Calculated properties

tetragonal Ba1 Bi1 F1 Mg1 (space group #129), C on the Bi site, at the chemical potential limit most favorable to the defect; r2SCAN+rVV10 with HSE06 band edges; formation energy with Fermi level at valence band top (charge +1): 2.87 eV; formation energy with Fermi level at valence band top (charge 0): 2.24 eV; formation energy with Fermi level at valence band top (charge -1): 2.93 eV
marcasite FeS2 (space group #58), Br on the S site; r2SCAN with HSE06 band edges; emission width at 300 K (hole capture at charge 0): 0.25 eV
pyrochlore Sc2Si2O7, Cl on the O site, at (0.43, 0.12, 0.12), Wyckoff 48f; r2SCAN with HSE06 band edges (remark: further charges may be stable); transition level above valence band (+1/0): 4.88 eV; transition level below conduction band (+1/0): 0.79 eV
Li3Nb4O12 (space group P1), neutral Li vacancy, site 1a at 0.73 0.77 0.74, Li-rich; DFT (r2SCAN); unrelaxed formation energy: 5.76 eV; change of net moment: 1 μB